Compound	Space group	Theory	Bulk modulus B [GPa]
Cs1 Hg1 Li1 Te2	I-4m2, tetragonal	PET-MAD-S 1.6 (machine-learned potential)	19
In1 Mg2 Sr1 Zn1	I4mm, tetragonal	GGA-PBEsol	39